Calculated properties

Crystal; Symmetry; Functional; Result
NbRu5Ga4; P4/mmm; DFT (r2SCAN); "average net Bader charge per Nb atom 1.33 e; average net Bader charge per Ru atom -0.68 e; average net Bader charge per Ga atom 0.52 e"
Fe3Al2Si3; P-1; DFT (r2SCAN); "average net Bader charge per Fe atom -1.33 e; average net Bader charge per Al atom 1.98 e; average net Bader charge per Si atom 0.01 e"
La4Ni2C5; Pmm2; DFT (r2SCAN); "average net Bader charge per La atom 1.54 e; average net Bader charge per Ni atom -0.19 e; average net Bader charge per C atom -1.15 e"
MnCmO4; I41/amd; r2SCAN+U; "average net Bader charge per Mn atom 1.99 e; ⟨q_Bader⟩(Cm) 2.24 e; average net Bader charge per O atom -1.06 e"
Ba5Bi2P; Pnma; r2SCAN+rVV10; "average net Bader charge per Ba atom 1.13 e; average net Bader charge per Bi atom -1.86 e; average net Bader charge per P atom -1.93 e"
KBa2P5; Cmc21; r2SCAN+rVV10; "average net Bader charge per K atom 0.79 e; average net Bader charge per Ba atom 1.35 e; average net Bader charge per P atom -0.70 e"
La2PdCu4Ga3; P-4m2; DFT (r2SCAN); "average net Bader charge per La atom 1.56 e; average net Bader charge per Pd atom -0.71 e; average net Bader charge per Cu atom -0.42 e; average net Bader charge per Ga atom -0.24 e"
Ba2MgPd4Bi3; P-4m2; r2SCAN+rVV10; "average net Bader charge per Ba atom 1.26 e; average net Bader charge per Mg atom 1.44 e; average net Bader charge per Pd atom -0.88 e; average net Bader charge per Bi atom -0.15 e"